Simulation summary

transition-state theory on RPBE with r2SCAN+rVV10's prefactor predicts that an isolated W adatom on Cu(111) whose top layer contains Ga at a fraction of 1/4 (remark: not checked against measurements; functionals disagree on its spin; the added element's arrangement is assumed; only a scale, as the barrier is under 3 kT) has a rate per path of hopping in the easiest direction (250 °C) of 7.8e+10 s⁻¹ and a rate per path of hopping in the easiest direction (400 °C) of 1.4e+11 s⁻¹.
transition-state theory on PBEsol with r2SCAN+rVV10's prefactor gives a single F adatom on bare rutile TiO2(110) (remark: the same calculation in r2SCAN+rVV10 missed its lab check on barriers; depends on the slab's thickness) a rate per path of hopping in the easiest direction (25 °C) of 1.7e-09 s⁻¹, a rate per path of hopping in the easiest direction (100 °C) of 3.3e-05 s⁻¹, a rate per path of hopping in the easiest direction (250 °C) of 2.7 s⁻¹ and a rate per path of hopping in the easiest direction (400 °C) of 1400 s⁻¹.
transition-state theory on r2SCAN+rVV10 predicts that one adsorbed Si atom on an Os(0001) substrate (remark: this method missed its lab check on barriers) has a rate per path of hopping in the easiest direction (25 °C) of 250000 s⁻¹, a rate per path of hopping in the easiest direction (100 °C) of 7.5e+06 s⁻¹, a rate per path of hopping in the easiest direction (250 °C) of 3.7e+08 s⁻¹ and a rate per path of hopping in the easiest direction (400 °C) of 3.2e+09 s⁻¹.
transition-state theory on r2SCAN+rVV10 with PBEsol's prefactor gives an isolated W adatom on Mo(110) whose top layer contains Mn at a fraction of 1/4 (remark: not checked against measurements; the added element's arrangement is assumed) a rate per path of hopping in the easiest direction (25 °C) of 170 s⁻¹, a rate per path of hopping in the easiest direction (100 °C) of 18000 s⁻¹, a rate per path of hopping in the easiest direction (250 °C) of 3.7e+06 s⁻¹ and a rate per path of hopping in the easiest direction (400 °C) of 7.1e+07 s⁻¹.
transition-state theory on RPBE with r2SCAN+rVV10's prefactor gives a single B adatom on bare TiC(100) (remark: the same calculation in r2SCAN+rVV10 missed its lab check on barriers) a rate per path of hopping in the easiest direction (25 °C) of 6.6e-12 s⁻¹, a rate per path of hopping in the easiest direction (100 °C) of 5.8e-07 s⁻¹, a rate per path of hopping in the easiest direction (250 °C) of 0.26 s⁻¹ and a rate per path of hopping in the easiest direction (400 °C) of 370 s⁻¹.
transition-state theory on RPBE with PBEsol's prefactor gives one adsorbed Ag atom on an Ru(10-10) substrate (remark: the same calculation in r2SCAN+rVV10 missed its lab check on barriers; the program warned about an electronic state; the slab's magnetism may be an artefact) a rate per path of hopping in the easiest direction (25 °C) of 2.8e+10 s⁻¹ and a rate per path of hopping in the easiest direction (100 °C) of 7.5e+10 s⁻¹.
transition-state theory on RPBE with r2SCAN+rVV10's prefactor gives Ni/Ag(111) (single adatom, 1.5% biaxial compression) (remark: not checked against measurements; only a scale, as the barrier is under 3 kT) a rate per path of hopping in the easiest direction (25 °C) of 3.2e+11 s⁻¹, a rate per path of hopping in the easiest direction (100 °C) of 4.6e+11 s⁻¹, a rate per path of hopping in the easiest direction (250 °C) of 7.1e+11 s⁻¹ and a rate per path of hopping in the easiest direction (400 °C) of 9e+11 s⁻¹.
transition-state theory on r2SCAN+rVV10 with PBEsol's prefactor predicts that a lone Mo atom adsorbed on Pt(111) with both in-plane lattice constants expanded by 3% (remark: not checked against measurements; the slab's magnetism may be an artefact) has a rate per path of hopping in the easiest direction (25 °C) of 37 s⁻¹, a rate per path of hopping in the easiest direction (100 °C) of 6500 s⁻¹, a rate per path of hopping in the easiest direction (250 °C) of 2.3e+06 s⁻¹ and a rate per path of hopping in the easiest direction (400 °C) of 6.2e+07 s⁻¹.
transition-state theory on RPBE gives one adsorbed H atom on an Fe(100) substrate (remark: the same calculation in r2SCAN+rVV10 missed its lab check on barriers; only a scale, as the barrier is under 3 kT) a rate per path of hopping in the easiest direction (100 °C) of 2.7e+12 s⁻¹, a rate per path of hopping in the easiest direction (250 °C) of 4.2e+12 s⁻¹ and a rate per path of hopping in the easiest direction (400 °C) of 5.6e+12 s⁻¹.
transition-state theory on PBEsol with r2SCAN+rVV10's prefactor gives Au/Ir(111) (single adatom, 1.5% biaxial compression) (remark: not checked against measurements; only a scale, as the barrier is under 3 kT) a rate per path of hopping in the easiest direction (400 °C) of 7.3e+10 s⁻¹.
transition-state theory on r2SCAN+rVV10 predicts that one Nb atom adsorbed on bare NiSi(010) (Pnma, b < a and b < c) (remark: this method missed its lab check on barriers; the adatom is only metastable, as it can enter the surface; the thin slab distorts; the surface is metastable, as it has a lower form) has a rate per path of hopping in the easiest direction (25 °C) of 1.2e-21 s⁻¹, a rate per path of hopping in the easiest direction (100 °C) of 7.1e-15 s⁻¹, a rate per path of hopping in the easiest direction (250 °C) of 3.8e-07 s⁻¹ and a rate per path of hopping in the easiest direction (400 °C) of 0.0075 s⁻¹.
transition-state theory on RPBE with r2SCAN+rVV10's prefactor gives an isolated W adatom on Ta(110) whose top layer contains Ru at a fraction of 1/4 (remark: not checked against measurements; the added element's arrangement is assumed) a rate per path of hopping in the easiest direction (25 °C) of 1.6e-14 s⁻¹, a rate per path of hopping in the easiest direction (100 °C) of 3.1e-09 s⁻¹, a rate per path of hopping in the easiest direction (250 °C) of 0.0034 s⁻¹ and a rate per path of hopping in the easiest direction (400 °C) of 7.7 s⁻¹.
transition-state theory on PBEsol with r2SCAN+rVV10's prefactor predicts that a single Na adatom on monolayer 1T-HfS2 (remark: the same calculation in r2SCAN+rVV10 missed its lab check on barriers) has a rate per path of hopping in the easiest direction (25 °C) of 1.8e+10 s⁻¹ and a rate per path of hopping in the easiest direction (100 °C) of 5.1e+10 s⁻¹.
transition-state theory on r2SCAN+rVV10 predicts that an isolated Hf adatom on single-layer hexagonal BN (remark: this method missed its lab check on barriers) has a rate per path of hopping in the easiest direction (25 °C) of 3.5e+09 s⁻¹, a rate per path of hopping in the easiest direction (100 °C) of 1.3e+10 s⁻¹ and a rate per path of hopping in the easiest direction (250 °C) of 5.5e+10 s⁻¹.
transition-state theory on r2SCAN+rVV10 predicts that a single Pd adatom on Au(111) (remark: this method missed its lab check on barriers; only a scale, as the barrier is under 3 kT) has a rate per path of hopping in the easiest direction (250 °C) of 1.4e+11 s⁻¹ and a rate per path of hopping in the easiest direction (400 °C) of 2.6e+11 s⁻¹.
transition-state theory on PBEsol gives an isolated Mo adatom on Al(111) whose top layer contains Sn at a fraction of 1/4 (remark: not checked against measurements; a lower route may have been missed; the adatom is metastable, as it's lower once it enters or rearranges the surface; the adatom is partly embedded, or the surface buckles under it; the added element's arrangement is assumed; the prefactor is assumed, and may be tenfold off) a rate per path of hopping in the easiest direction (25 °C) of 2.4e-08 s⁻¹, a rate per path of hopping in the easiest direction (100 °C) of 0.00038 s⁻¹, a rate per path of hopping in the easiest direction (250 °C) of 25 s⁻¹ and a rate per path of hopping in the easiest direction (400 °C) of 13000 s⁻¹.
transition-state theory on r2SCAN+rVV10 predicts that a single chromium adatom on 4H-SiC(0001) bearing one H on each top Si atom (remark: this method missed its lab check on barriers; the search for paths was incomplete; a saddle lies slightly off the traced path; only a scale, as the barrier is under 3 kT) has a rate per path of hopping in the easiest direction (25 °C) of 3.7e+11 s⁻¹, a rate per path of hopping in the easiest direction (100 °C) of 4.7e+11 s⁻¹, a rate per path of hopping in the easiest direction (250 °C) of 6.2e+11 s⁻¹ and a rate per path of hopping in the easiest direction (400 °C) of 7.3e+11 s⁻¹.
transition-state theory on r2SCAN+rVV10 predicts that a single Bi adatom on one-layer WSe2 (remark: this method missed its lab check on barriers; only a scale, as the barrier is under 3 kT) has a rate per path of hopping in the easiest direction (25 °C) of 1.6e+11 s⁻¹, a rate per path of hopping in the easiest direction (100 °C) of 1.8e+11 s⁻¹, a rate per path of hopping in the easiest direction (250 °C) of 2.1e+11 s⁻¹ and a rate per path of hopping in the easiest direction (400 °C) of 2.3e+11 s⁻¹.
transition-state theory on r2SCAN+rVV10 with PBEsol's prefactor predicts that one adsorbed Bi atom on an Rh(111) substrate (remark: this method missed its lab check on barriers; the slab's magnetism may be an artefact) has a rate per path of hopping in the easiest direction (25 °C) of 1.3e+09 s⁻¹, a rate per path of hopping in the easiest direction (100 °C) of 5.2e+09 s⁻¹, a rate per path of hopping in the easiest direction (250 °C) of 2.5e+10 s⁻¹ and a rate per path of hopping in the easiest direction (400 °C) of 6.1e+10 s⁻¹.
transition-state theory on HSE06//r2SCAN+rVV10 gives a single Sb atom adsorbed on monolayer 1T-PtSe2 (remark: the same calculation in r2SCAN+rVV10 missed its lab check on barriers; the prefactor is assumed, and may be tenfold off) a rate per path of hopping in the easiest direction (25 °C) of 0.0040 s⁻¹, a rate per path of hopping in the easiest direction (100 °C) of 5.6 s⁻¹, a rate per path of hopping in the easiest direction (250 °C) of 24000 s⁻¹ and a rate per path of hopping in the easiest direction (400 °C) of 2.6e+06 s⁻¹.
transition-state theory on r2SCAN+rVV10 gives a single Ru adatom on monolayer 1T-HfSe2 (remark: this method missed its lab check on barriers; the search for paths was incomplete; assumes that the spin changes freely along the path; the prefactor is assumed, and may be tenfold off) a rate per path of hopping in the easiest direction (25 °C) of 0.00059 s⁻¹, a rate per path of hopping in the easiest direction (100 °C) of 1.2 s⁻¹, a rate per path of hopping in the easiest direction (250 °C) of 8000 s⁻¹ and a rate per path of hopping in the easiest direction (400 °C) of 1.1e+06 s⁻¹.
transition-state theory on RPBE with PBEsol's prefactor predicts that a single W adatom on Zr(0001) (remark: the same calculation in r2SCAN+rVV10 missed its lab check on barriers; the program warned about an electronic state; functionals disagree on its spin; the slab's magnetism may be an artefact) has a rate per path of hopping in the easiest direction (25 °C) of 5.9e+06 s⁻¹, a rate per path of hopping in the easiest direction (100 °C) of 7.5e+07 s⁻¹, a rate per path of hopping in the easiest direction (250 °C) of 1.3e+09 s⁻¹ and a rate per path of hopping in the easiest direction (400 °C) of 6.6e+09 s⁻¹.
transition-state theory on r2SCAN+rVV10 with rev-vdW-DF2's prefactor gives a single In adatom on bare Ti-terminated TiN(111) (remark: this method missed its lab check on barriers; the program warned about an electronic state; the slab's magnetism may be an artefact; only a scale, as the barrier is under 3 kT) a rate per path of hopping in the easiest direction (100 °C) of 1.4e+11 s⁻¹, a rate per path of hopping in the easiest direction (250 °C) of 2.9e+11 s⁻¹ and a rate per path of hopping in the easiest direction (400 °C) of 4.2e+11 s⁻¹.
transition-state theory on r2SCAN+rVV10 with PBEsol's prefactor gives a single Ni adatom on Ti(0001) under 3% of biaxial tension (remark: not checked against measurements; the adatom is metastable, as it's lower once it enters or rearranges the surface; only a scale, as the barrier is under 3 kT) a rate per path of hopping in the easiest direction (250 °C) of 1.8e+11 s⁻¹ and a rate per path of hopping in the easiest direction (400 °C) of 3.4e+11 s⁻¹.